{"formula": "HfO2(-111) (monoclinic, clean surface)", "case": "surface O atom (bonded to 2 Hf, and to Al of the adsorbate; level with the adsorbate-free surface's top heavy atom) beside intact adsorbed AlMe2(OiPr), 0.76 nm⁻² coverage", "xc": "r2SCAN+rVV10", "minimum O–Hf bond length [Å]": 2.05, "max. O-Hf bond distance [Å]": 2.13, "r(O_surf–Al_ads) [Å]": 1.77}